Simulation summary

Task: estimate the r2SCAN+rVV10 result for the (0001) face of lead arsenide (Pb3As2) [R-3m].
Answer: surface energy 0.31 J/m²